{"compound": "Zn2Ba2Se3S", "space_group": "P1", "method": "r2SCAN meta-GGA", "E_f [eV/atom]": -1.5}
{"compound": "Zn3Mg3Se5Te", "space_group": "P3m1", "method": "r2SCAN meta-GGA", "E_f [eV/atom]": -1.1}
{"compound": "MoHgO4", "space_group": "P2/c", "method": "DFT (PBEsol)", "E_f [eV/atom]": -1.5}
{"compound": "FeIn4", "space_group": "Im-3m", "method": "r2SCAN meta-GGA", "E_f [eV/atom]": 0.1}
{"compound": "Ga5CoY", "space_group": "P4/mmm", "method": "DFT-LDA", "E_f [eV/atom]": -0.5}
{"compound": "Ti2IrAl5", "space_group": "C2/m", "method": "PET-OMat-S (machine-learned potential)", "E_f [eV/atom]": -0.4}
{"compound": "Sc3LuC3", "space_group": "Cc", "method": "DFT-LDA", "remark": "doubtful: it includes the strain energy of another functional's geometry", "E_f [eV/atom]": -0.5}
{"compound": "Hf3NiP", "space_group": "Cmcm", "method": "r2SCAN meta-GGA", "E_f [eV/atom]": -0.7}
{"compound": "B5N2Sb3", "space_group": "Cm", "method": "optPBE-vdW", "remark": "doubtful: it includes the strain energy of another functional's geometry", "E_f [eV/atom]": 0.6}
{"compound": "ZnPt", "space_group": "Pmmn", "method": "vdW-DF-cx", "remark": "doubtful: it includes the strain energy of another functional's geometry", "E_f [eV/atom]": -0.4}
{"compound": "NiPt2Ru3", "space_group": "P3m1", "method": "HSE06 hybrid DFT", "E_f [eV/atom]": 0.1}
{"compound": "MgCd2S2Se", "space_group": "I4mm", "method": "PBEsol+D3(BJ)", "remark": "doubtful: it includes the strain energy of another functional's geometry", "E_f [eV/atom]": -0.9}
{"compound": "Fe3ScCa2O8", "space_group": "Cm", "method": "HSE06 hybrid DFT", "E_f [eV/atom]": -2.5}
{"compound": "Pb3SeTe2", "space_group": "I4/mmm", "method": "DFT (PBEsol)", "E_f [eV/atom]": -0.4}
{"compound": "PdNiPt2S8", "space_group": "P-1", "method": "r2SCAN meta-GGA", "remark": "doubtful: it includes the strain energy of another functional's geometry", "E_f [eV/atom]": -0.4}
{"compound": "ThTeF2", "space_group": "Pmmn", "method": "SevenNet-0 (machine-learned potential)", "E_f [eV/atom]": -2.9}